Calculated properties

Crystal	Symmetry	Theory	Result
AlB2P2Sb	#156	PET-OMat-S (machine-learned potential)	elastic constant C44 61.42 GPa; Poisson's ratio (Hill average) 0.227; Vickers hardness (empirical estimate) 10.09 GPa; longitudinal speed of sound in a polycrystal 7.064 km/s; transverse speed of sound in a polycrystal 4.200 km/s; elastic Debye temperature 538.6 K
AuGeMn2	#123	PET-OMat-S (machine-learned potential)	elastic constant C44 52.82 GPa; Poisson's ratio (Hill average) 0.295; longitudinal speed of sound in a polycrystal 3.391 km/s; transverse speed of sound in a polycrystal 1.827 km/s; elastic Debye temperature 246.6 K
Ga5NP4	I-4	GFN1-xTB (tight binding)	elastic constant C44 51.45 GPa; Poisson's ratio (Hill average) 0.262; Vickers hardness (empirical estimate) 6.106 GPa; longitudinal speed of sound in a polycrystal 5.620 km/s; transverse speed of sound in a polycrystal 3.194 km/s; elastic Debye temperature 387.0 K
AlAs2Ga2P	#119	SevenNet-l3i5 (machine-learned potential)	elastic constant C44 43.66 GPa; Poisson's ratio (Hill average) 0.284; Vickers hardness (empirical estimate) 5.085 GPa; longitudinal speed of sound in a polycrystal 5.124 km/s; transverse speed of sound in a polycrystal 2.814 km/s; elastic Debye temperature 330.3 K
Cd2HgTe5Zn2	#160	PET-OMAD-S+D3(BJ) (machine-learned potential)	elastic constant C44 13.28 GPa; Poisson's ratio (Hill average) 0.352; longitudinal speed of sound in a polycrystal 3.257 km/s; transverse speed of sound in a polycrystal 1.556 km/s; elastic Debye temperature 166.6 K
InPtRhTi	#119	PET-OMat-S (machine-learned potential)	elastic constant C44 73.35 GPa; Poisson's ratio (Hill average) 0.332; longitudinal speed of sound in a polycrystal 4.647 km/s; transverse speed of sound in a polycrystal 2.330 km/s; elastic Debye temperature 307.3 K
GaLa3Zn2	#123	PET-OMat-S (machine-learned potential)	elastic constant C44 32.13 GPa; Poisson's ratio (Hill average) 0.289; longitudinal speed of sound in a polycrystal 3.454 km/s; transverse speed of sound in a polycrystal 1.881 km/s; elastic Debye temperature 208.9 K
BeCd2STe2	#119	PET-OMAD-S (machine-learned potential)	elastic constant C44 27.23 GPa; Poisson's ratio (Hill average) 0.323; longitudinal speed of sound in a polycrystal 3.818 km/s; transverse speed of sound in a polycrystal 1.952 km/s; elastic Debye temperature 217.8 K
CLiLu	#216	DFT (PBEsol)	elastic constant C44 34.91 GPa; Poisson's ratio (Hill average) 0.274; longitudinal speed of sound in a polycrystal 4.736 km/s; transverse speed of sound in a polycrystal 2.642 km/s; elastic Debye temperature 365.6 K
F2IRb	#194	DFT (PBEsol)	elastic constant C44 -2.06 GPa
CaINSr	#160	PET-MAD-S 1.6 (machine-learned potential)	elastic constant C44 27.94 GPa; Poisson's ratio (Hill average) 0.234; longitudinal speed of sound in a polycrystal 4.496 km/s; transverse speed of sound in a polycrystal 2.649 km/s; elastic Debye temperature 299.4 K
CaAuZn2	R3m	PET-MAD-S 1.6 (machine-learned potential)	elastic constant C44 18.25 GPa; Poisson's ratio (Hill average) 0.306; longitudinal speed of sound in a polycrystal 3.347 km/s; transverse speed of sound in a polycrystal 1.769 km/s; elastic Debye temperature 213.7 K
AuH5Rb2	#107	PET-OMAD-S (machine-learned potential)	elastic constant C44 5.67 GPa; Poisson's ratio (Hill average) 0.293; longitudinal speed of sound in a polycrystal 2.228 km/s; transverse speed of sound in a polycrystal 1.206 km/s; elastic Debye temperature 149.4 K
C2Hf3N	#164	MACE-MPA-0 (machine-learned potential)	elastic constant C44 191.1 GPa; Poisson's ratio (Hill average) 0.217; longitudinal speed of sound in a polycrystal 6.370 km/s; transverse speed of sound in a polycrystal 3.830 km/s; elastic Debye temperature 547.6 K
As3Cd2KZn2	#166	SevenNet-l3i5 (machine-learned potential)	elastic constant C44 11.74 GPa; Poisson's ratio (Hill average) 0.317; longitudinal speed of sound in a polycrystal 3.211 km/s; transverse speed of sound in a polycrystal 1.662 km/s; elastic Debye temperature 188.3 K
As3Ga7Sb4	#160	PET-MAD-S 1.6+D3(BJ) (machine-learned potential)	elastic constant C44 31.72 GPa; Poisson's ratio (Hill average) 0.247; Vickers hardness (empirical estimate) 5.299 GPa; longitudinal speed of sound in a polycrystal 4.352 km/s; transverse speed of sound in a polycrystal 2.524 km/s; elastic Debye temperature 282.1 K
Ti6ZnTe2	P-62m	DFT (PBEsol)	elastic constant C44 55.13 GPa; Poisson's ratio (Hill average) 0.316; longitudinal speed of sound in a polycrystal 5.479 km/s; transverse speed of sound in a polycrystal 2.843 km/s; elastic Debye temperature 365.4 K
AsBaRh2	#166	MACE-MPA-0 (machine-learned potential)	elastic constant C44 21.09 GPa; Poisson's ratio (Hill average) 0.324; longitudinal speed of sound in a polycrystal 3.969 km/s; transverse speed of sound in a polycrystal 2.026 km/s; elastic Debye temperature 237.1 K
TlSe-type InKS2	-	PET-OMAD-S (machine-learned potential)	elastic constant C44 8.46 GPa; Poisson's ratio (Hill average) 0.270; longitudinal speed of sound in a polycrystal 3.435 km/s; transverse speed of sound in a polycrystal 1.929 km/s; elastic Debye temperature 219.1 K
CsKNaSb	#164	MACE-MPA-0 (machine-learned potential)	elastic constant C44 7.46 GPa; Poisson's ratio (Hill average) 0.233; longitudinal speed of sound in a polycrystal 2.718 km/s; transverse speed of sound in a polycrystal 1.604 km/s; elastic Debye temperature 151.3 K
Ga4InP5	#82	PET-OMAD-S (machine-learned potential)	elastic constant C44 52.38 GPa; Poisson's ratio (Hill average) 0.275; Vickers hardness (empirical estimate) 6.026 GPa; longitudinal speed of sound in a polycrystal 5.457 km/s; transverse speed of sound in a polycrystal 3.038 km/s; elastic Debye temperature 364.7 K
LiNa2NbS4	#111	PET-OMat-S (machine-learned potential)	elastic constant C44 1.98 GPa; Poisson's ratio (Hill average) 0.308; longitudinal speed of sound in a polycrystal 3.158 km/s; transverse speed of sound in a polycrystal 1.662 km/s; elastic Debye temperature 166.9 K
ClH2K3	#164	SevenNet-0 (machine-learned potential)	elastic constant C44 10.79 GPa; Poisson's ratio (Hill average) 0.251; longitudinal speed of sound in a polycrystal 4.172 km/s; transverse speed of sound in a polycrystal 2.406 km/s; elastic Debye temperature 266.6 K
AsCdGaSe	#160	PET-OMat-S (machine-learned potential)	elastic constant C44 22.13 GPa; Poisson's ratio (Hill average) 0.286; longitudinal speed of sound in a polycrystal 3.962 km/s; transverse speed of sound in a polycrystal 2.167 km/s; elastic Debye temperature 240.9 K
AgAs2Ca2Cu	#187	SevenNet-0 (machine-learned potential)	elastic constant C44 20.82 GPa; Poisson's ratio (Hill average) 0.339; longitudinal speed of sound in a polycrystal 4.183 km/s; transverse speed of sound in a polycrystal 2.063 km/s; elastic Debye temperature 247.9 K
CuPd2Ta	#139	PET-OMat-S (machine-learned potential)	elastic constant C44 104.4 GPa; Poisson's ratio (Hill average) 0.341
PtTi4	#166	PET-MAD-S 1.6 (machine-learned potential)	elastic constant C44 44.78 GPa; Poisson's ratio (Hill average) 0.323; longitudinal speed of sound in a polycrystal 4.894 km/s; transverse speed of sound in a polycrystal 2.501 km/s; elastic Debye temperature 329.3 K
CuNiZr4	#123	MACE-MPA-0 (machine-learned potential)	elastic constant C44 59.19 GPa; Poisson's ratio (Hill average) 0.342; longitudinal speed of sound in a polycrystal 4.968 km/s; transverse speed of sound in a polycrystal 2.432 km/s; elastic Debye temperature 303.9 K
Cd4S4TeZn	#82	MACE-MPA-0 (machine-learned potential)	elastic constant C44 23.92 GPa; Poisson's ratio (Hill average) 0.350; longitudinal speed of sound in a polycrystal 3.809 km/s; transverse speed of sound in a polycrystal 1.829 km/s; elastic Debye temperature 205.2 K
Mn5Ni	P-62m	MEAM (force field)	elastic constant C44 38.52 GPa; Poisson's ratio (Hill average) 0.356; longitudinal speed of sound in a polycrystal 5.158 km/s; transverse speed of sound in a polycrystal 2.440 km/s; elastic Debye temperature 354.7 K
Cd2GeP4Sn	#82	MACE-MPA-0+D3(BJ) (machine-learned potential)	elastic constant C44 30.19 GPa; Poisson's ratio (Hill average) 0.363; longitudinal speed of sound in a polycrystal 4.723 km/s; transverse speed of sound in a polycrystal 2.187 km/s; elastic Debye temperature 254.5 K
GaInSb2	#156	DFT (PBEsol)	elastic constant C44 19.85 GPa; Poisson's ratio (Hill average) 0.278; Vickers hardness (empirical estimate) 3.615 GPa; longitudinal speed of sound in a polycrystal 3.717 km/s; transverse speed of sound in a polycrystal 2.061 km/s; elastic Debye temperature 216.4 K